r2SCAN+rVV10 predicts that a surface Zr atom (bonded to 6 O, and to Cl of the adsorbate; 1.6 Å below the adsorbate-free surface's top heavy atom; one of 2 alike) beside reacted Si(nPr)Cl3 (split into C3H7Cl2Si (on O and Zr) and Cl (on Zr)) on hydroxylated monoclinic ZrO2(-111), with 4.5 bridging OH per nm² (coverage 0.75 per nm²) (remark: other products may be lower) has a min. Zr-O bond distance of 2.02 Å, a maximum bond distance r_max(Zr–O) of 2.43 Å and a length of the Zr-Cl bond to the adsorbed species of 2.73 Å.